## NaAg2SbO4 (No. 13), temperature: 300
DFT (r2SCAN) results
Γ_4ph/Γ_total of heat-carrying phonons at room temperature (r2SCAN, BTE): 18 %
phonon mean free path at 50% cumulative lattice thermal conductivity at room temperature (BTE, r2SCAN): 2.5 nm